Simulation summary

Within r2SCAN meta-GGA, magnesium aluminate (Fd-3m) (spinel structure, shear on (111) along [1-10], other stresses relaxed) (remark: not checked against measurements; approximate; only a few wavevectors were tested) is found to have a critical true stress σc (phonon instability occurs first) of 13.9 GPa and an engineering shear strain γ at first instability of 27.8 %.